Calculated properties

We ran r2SCAN with HSE06 band edges on Ta on the Zn site (Ta_{Zn}) in orthorhombic Zn2TaN3 (space group Cmc2_1) and found that its transition level ε(0/−) measured from the VBM is 3.35 eV and its transition level ε(0/−) measured down from the CBM is 0.14 eV.